DFT results

When the (110) facet of HgZnSe2 (Pna2_1) (Hg-terminated, with Se beneath, from the bulk band edges) is calculated with r²SCAN+rVV10, the ionization potential is 5.7 eV.
When MnBr2 (R-3m) is calculated with HSE, the calculated band gap of the monolayer is 4.12 eV.
We ran r²SCAN on the (100) facet of FeCuSb (P4/nmm) (terminated by half a plane of FeCuSb, with FeCuSb beneath) and found that its out-of-plane displacement of outer iron atoms (positive away from the slab centre) is -0.40 Å, its out-of-plane displacement of outer copper atoms (positive away from the slab centre) is -1.68 Å and its out-of-plane displacement of outer antimony atoms (positive away from the slab centre) is 0.09 Å.
We ran r²SCAN on the (100) facet of melilite-type Na2LiBe2F7 (F-terminated, with BeF beneath, from the bulk band edges) and found that its ionization potential is 8.9 eV.
When the Al(Hf) defect in Ba2HfO4 (I4/mmm) is calculated with r²SCAN with HSE06 band edges (remark: further charges may be stable), the ZPL (e⁻ capture at q = 0) is 3.77 eV, the relaxation energy for electron capture in charge state 0 is 0.96 eV, the mean phonon energy Eph for capture of an electron by the 0 charge state is 49 meV, the lower-bound estimate of the Huang–Rhys parameter S for electron trapping in charge state 0 is 19.8, the classical electron capture barrier for charge state 0 is 2.04 eV and the PL peak position for radiative electron capture by the 0 charge state is 2.80 eV.
We ran HSE on the Zr(Y) defect in cubic double perovskite barium yttrium tantalate (remark: The perfect crystal gains by a distortion that a defect or a carrier set off in another calculation, so it is probably unstable at 0 K, and these numbers are for the undistorted form) and found that its (0/+1) level relative to the valence band maximum is 4.96 eV and its (0/+1) level's depth below the conduction band minimum is 0.00 eV.
When Pt2TeSe (R3m) is calculated with r²SCAN+rVV10, the atomic volume is 21 Å3/atom.
We ran r²SCAN on a learned potential's paths on La(i) diffusion in La3YO6 (R-3) (ion charge: 3, path: the easiest) and found that its migration energy is 1.29 eV.
When Co on Al's site in Al2Ge2O7 (C2/c) is calculated with r²SCAN with HSE06 band edges, the full width at half maximum of the emission band at room temperature for hole capture at charge -1 is 0.69 eV.
We ran r²SCAN on the Vac(S)^{×} defect in BaLa2ZnS5 (I4/mcm) (site 4c at 0 0 0, S-rich) and found that its formation energy E_f is 3.5 eV.
When the C(Nb) defect in B-niobium(V) oxide is calculated with HSE, the (-1/+3) level relative to the valence band maximum is 1.86 eV and the (-1/+3) level's depth below the conduction band minimum is 2.24 eV.
We ran r²SCAN+rVV10 on the (100) facet of Ba4Si2Te5Se3 (P1) (terminated by half a plane of Se, with Ba2SiTe2 and TeSe beneath, from the bulk band edges) and found that its electron affinity is 3.5 eV.
When the Ga(In)-Ti(In) associate in bixbyite indium(III) oxide is calculated with r²SCAN, the E_bind (energy released on pairing) for Ga(In)^{×} + Ti(In)^{•} ⇌ (Ga(In)–Ti(In))^{•} is -0.01 eV.
When the F(Se) defect in PdGeSeS2 (C2/m) is calculated with r²SCAN+rVV10 with HSE06 band edges, the full width at half maximum of the emission band at room temperature for hole capture at charge 0 is 0.24 eV.
When the Al(Mg) defect in MgB2C2 (Cmce) (site 8d at 0.15 0 0, in the growth that favours it most) is calculated with r²SCAN with HSE06 band edges, the formation energy (EF = Eg/2) is 0.48 eV.
We ran HSE on Al on Hf's site next to Ti on Hf's site in HfO2 (Pca21) (remark: the host may rearrange around Al_Hf–Ti_Hf(+1)) and found that its total magnetization for charge state q = +1 is 2 μ_B.
When the (110) facet of Sn4Te3Se (Cmmm) (terminated by half a plane of TeSe, with 2 Sn beneath) is calculated with r²SCAN+rVV10, the out-of-plane displacement of outer selenium atoms (positive away from the slab centre) is -0.20 Å and the out-of-plane displacement of outer tellurium atoms (positive away from the slab centre) is 0.09 Å.
We ran r²SCAN on a neutral Mn vacancy in Co2MnAl (Fm-3m) (Mn-rich) (remark: ends as Co on Mn's site beside a vacancy of Co) and found that its formation energy of the unrelaxed defect is 3.49 eV and its change in net magnetic moment is 3.1 μ_B.
When the Vac(Zn) defect in zinc antimonate (P4_2/mnm) (in the growth that favours it most) is calculated with r²SCAN with HSE06 band edges (remark: further charges may be stable), the defect formation energy of the +2 charge state for EF at the valence band edge is 3.09 eV, the defect formation energy of the 0 charge state for EF at the valence band edge is 5.04 eV, the defect formation energy of the -1 charge state for EF at the valence band edge is 5.55 eV and the defect formation energy of the -2 charge state for EF at the valence band edge is 6.80 eV.
We ran HSE on the (010) facet of Sr2AgAuO4 (C2/m) (terminated by half a plane of Sr, with O beneath, from the bulk band edges) and found that its ionization potential is 2.9 eV.
We ran r²SCAN on the (110) facet of molybdenum(VI) oxide (Pna2_1) (terminated by 2 O, with Mo2O3 beneath) and found that its onset of empty surface states below the bulk CB edge is 0.40 eV and its direction-averaged surface stress (tensile positive) is 1.0 N/m.
When the (01-12) facet of Fe3AlC (R-3m) (terminated by half a plane of Fe, with FeAlC beneath) is calculated with r²SCAN, the out-of-plane displacement of outer iron atoms (positive away from the slab centre) is -0.16 Å.
We ran HSE on O vacancy in BaAu2O4 (I41/a) and found that its (-1/0) level relative to the valence band maximum is 2.12 eV, its (-1/0) level's depth below the conduction band minimum is 0.98 eV, its (-2/-1) level relative to the valence band maximum is 2.76 eV and its (-2/-1) level's depth below the conduction band minimum is 0.34 eV.
When a configurationally random alloy of Mg0.875V0.125S (Fm-3m) is calculated with r²SCAN, the mixing energy is 3.6 meV atom⁻¹, the interaction parameter Ω is 0.065 eV per shared site, the crystallographic density Dx is 2.84 g/cm3 and the relative volume of mixing ΔV_mix/V_Vegard is 0.2 %.